DFT results

| compound | case | method | remark | result |
|---|---|---|---|---|
| W(110) (clean surface) | reaction HfCl4 → HfCl3* + Cl* at a full inhibitor layer of octylphosphonic acid (bound by OctPO3H2 → PC8H18O3* + ½ H2; 5.4 per nm²), cell footprint 1.48 nm² | r2SCAN+rVV10 | not checked against measurements; a higher saddle may lie on the way; from a constrained structure, not a true saddle; includes a rearrangement of the surface; the inhibitors move aside, over an unknown barrier | ΔE‡ relative to the separated reactants 1.72 eV; ΔE‡ (from the adsorbed state) 2.19 eV; shift of the transition-state energy by the inhibitor, inhibited less uninhibited surface, each at its best site 4.74 eV |
| Cu(111) (clean surface) | reaction HfCl4 → HfCl3* + Cl* at a full inhibitor layer of benzoic acid (bound by PhCOOH → C7H5O2* + ½ H2; 5.4 per nm²), less one molecule per cell,, at a gas pressure of 10 Pa, in a 1.48 nm² simulation cell | transition-state theory on optB88-vdW//r2SCAN+rVV10 | not checked against measurements; from a constrained structure, not a true saddle; the inhibitors move aside, over an unknown barrier; the product can fall back, so it assumes a further step that takes 1 s; the top may be a constrained point on the way into the layer; with estimated vibrations | log10 of the site-normalized net reaction rate in s⁻¹ at 150 °C, with competing channels neglected -13.2; log10 of the site-normalized net reaction rate in s⁻¹ at 250 °C, with competing channels neglected -13.0; log10 of the site-normalized net reaction rate in s⁻¹ at 350 °C, with competing channels neglected -12.9 |
| amorphous HfO2 with 6.7 OH per nm², carrying the product of O-H* + Ru(EtCp)(dmpd) → O-Ru(EtCp)* + Hdmpd | reaction Ru(EtCp)* + H2 → RuH* + EtCpH, 1.19 nm² cell | rev-vdW-DF2//r2SCAN+rVV10 | not checked against measurements; from a constrained structure, not a true saddle; one patch of a glass that a learned potential made; the reference surface relaxed to a lower form | ΔE‡ (from the adsorbed state) 0.68 eV; ΔE‡ relative to the separated reactants 0.50 eV |
| amorphous Si3N4 surface with 4.3 NH2 nm⁻² and 4.3 NH nm⁻² | reaction N-H* + Cu(dmap)2 → N-Cu(dmap)* + Hdmap (Cu(dmap)2 = bis(1-dimethylamino-2-propoxo)copper), at a gas pressure of 10 Pa, in a 2.33 nm² simulation cell | transition-state theory on ωB97M-V//r2SCAN+rVV10 | not checked against measurements; its edge-sharing tetrahedra may be unusually reactive; one patch of a glass that a learned potential made; the slab has a lower form | E_a for desorption of the gaseous product (Arrhenius, 250 °C) 0.98 eV; base-10 logarithm of the product desorption rate constant in s⁻¹ at 250 °C 10.4 |
| Ru(0001) (clean surface) | tetrakis(dimethylamido)hafnium adsorbed on a full inhibitor layer of 1-octanethiol (bound by OctSH → C8H17S* + ½ H2; 5.7 per nm²), cell footprint 1.57 nm² | r2SCAN+rVV10 | - | d_min(Hf_molecule–H_inhibitor) 3.37 Å; precursor Hf height above the top non-hydrogen atom of the undisturbed layer 4.1 Å; Bader net charge of the adsorbate 0.02 e |
| Si0.5Ge0.5(100):OH,H with OH on Si and H on Ge in each dimer, alternating sides along the row | reaction O-H* + MoF6 → O-MoF5* + HF, at a gas pressure of 10 Pa, in a 1.22 nm² simulation cell | transition-state theory on optB88-vdW//r2SCAN+rVV10 | r2SCAN+rVV10 missed its lab check on sticking probabilities; one random arrangement of the alloy | common logarithm of the rate coefficient for the reverse process (per second) at 250 °C 4.0; log10 of the reaction probability per surface collision at 250 °C -0.2 |
| amorphous MoO3 with 4.1 OH per nm² (a model of molybdenum's native oxide), carrying the product of Mo(cht)(CO)3 → Mo(cht)(CO)2* + CO | reaction Mo(cht)(CO)2* + H2 → Mo(cht)(CO)(H2)* + CO, cell footprint 1.46 nm² | rev-vdW-DF2//r2SCAN+rVV10 | not checked against measurements; one patch of a glass that a learned potential made; the precursor's own reaction is doubtful | ΔE_r for non-interacting reactants going to non-interacting products 1.03 eV |
| Co(0001) (clean surface) | bis(ethylcyclopentadienyl)ruthenium adsorbed on a full inhibitor layer of trimethoxy(propyl)silane (bound by Si(nPr)(OMe)3 → SiC6H15O3* + ½ H2; 1.4 per nm²), less one molecule per cell,, cell footprint 1.47 nm² | rev-vdW-DF2//r2SCAN+rVV10 | not checked against measurements | E_ads of the molecule (negative = bound) -1.05 eV |
| amorphous SiO2 with 4.1×10¹⁴ OH/cm² | tricarbonyl(trimethylenemethane)ruthenium adsorbed on a full inhibitor layer of benzoic acid (bound by PhCOOH + OH* → C7H5O2* + H2O; 3.4 per nm²), at a gas pressure of 10 Pa, in a 1.45 nm² simulation cell | transition-state theory on HSE06-D3(BJ)//r2SCAN+rVV10 | not checked against measurements; one patch of a glass that a learned potential made; the slab has a lower form; with estimated vibrations | log10 θ_eq of the intact molecule at 250 °C, neglecting reactions -9.0 |
| bare Mo(110) | reaction [C5H13O2Si]* + Mo(CO)6 → [C5H13O2Si]Mo(CO)5* + CO at a full inhibitor layer of trimethoxy(propyl)silane (bound by Si(nPr)(OMe)3 → SiC5H13O2* + CH2O* + ½ H2; 2.0 per nm²), 1.54 nm² cell, gas at 10 Pa | transition-state theory on rev-vdW-DF2//r2SCAN+rVV10 | not checked against measurements; from a constrained structure, not a true saddle; the top may be a constrained point on the way into the layer; with estimated vibrations | log10 of the forward rate constant from the adsorbed state (s⁻¹) at 250 °C 1.3; log10 of the reaction probability per surface collision at 250 °C -11.9 |
| amorphous Ta2O5 with 4.7 OH per nm², carrying the product of O-H* + Ru(acac)2(CO)2 → O-Ru(acac)(CO)2* + Hacac | reaction Ru(acac)(CO)2* + H2 → RuH(CO)2* + Hacac, 1.27 nm² cell | ωB97M-V//r2SCAN+rVV10 | not checked against measurements; a lower path may exist; one patch of a glass that a learned potential made; the precursor's own reaction is doubtful; the reference surface relaxed to a lower form; the slab has a lower form | ΔE‡ (from the adsorbed state) 1.68 eV; ΔE‡ relative to the separated reactants 1.58 eV |
| amorphous WO3 with 4.1 OH per nm² (a model of tungsten's native oxide) | tricarbonyl(1,3-cyclohexadiene)ruthenium adsorbed, 1.46 nm² cell, gas at 10 Pa | transition-state theory on optB88-vdW//r2SCAN+rVV10 | not checked against measurements; one patch of a glass that a learned potential made | log10 θ_eq of the intact molecule at 250 °C, neglecting reactions -6.2 |